Calculated properties

PtAl3 in C2/m
functional: DFT (r2SCAN)
density of states N(E) averaged over approximately E$_F$ ± 0.2 eV: 0.307 states/eV per atom

rhombohedral ScCuO$_2$, 1.5 GPa
functional: mBJ
remark: doubtful
harmonic mean of the directional hole effective masses: 1.130 m₀

orthorhombic PbZnSeTe in Pmm2, with the lattice vectors of CdZnSeTe
functional: hybrid DFT (HSE06)
calculated bandgap energy: 0.00 eV

SnGeBi2Te5 in R3m
functional: AM05
remark: doubtful: the gap is so narrow that the bands may be inverted
harmonic mean of the directional hole effective masses: 0.280 m₀

tetragonal GeSiS$_4$ in I-4, +3.6% uniaxial strain parallel to [110]
functional: DFT (PBE)
c: 8.730 Å
ρ: 2.551 g/cm^3
mean nearest-neighbour distance: 2.168 Å
shortest S nearest-neighbour distance: 2.149 Å
first-shell S bond distance (max.): 2.264 Å
mean lateral strain ε$_{lat}$: -0.780 %

rhombohedral CuIn in R-3m
functional: PET-OMAD-S (machine-learned potential)
structural energy difference relative to the P4/mmm form: 21.62 meV atom⁻¹

cubic Cu$_4$ICl$_3$ in P-43m
functional: DFT (r2SCAN)
electron effective mass m*: 0.26 m₀

trigonal Ga$_2$AlBAs$_4$ in P3m1, -1.5% uniaxial strain parallel to [1-100]
functional: DFT (PBEsol)
remark: without LO-TO splitting
maximum zone-center phonon frequency (no LO-TO splitting): 606 cm-1